| crystal | symmetry | functional | aggregate shear-wave velocity VS [km/s] | Debye characteristic temperature from elastic data [K] |
|---|---|---|---|---|
| CsPbSnCl5 | Fmmm | LDA | 1.695 | 185.9 |
| ordered Ga0.25Al0.75Sb0.5As0.5 | Amm2 | PBEsol | 2.785 | 311.7 |
| Ga2AlPAs2 | I-4m2 | optB88-vdW | 3.215 | 373.6 |
| TaAl | Cmmm | PBEsol | 2.617 | 343.2 |